Computed values

Zn3AgO4 (P4_2/mmc) | DFT-r2SCAN | ΔHf: -1.24 eV per atom
InCo6N3 (P4/nmm) | DFT-r2SCAN | ΔHf: 0.06 eV per atom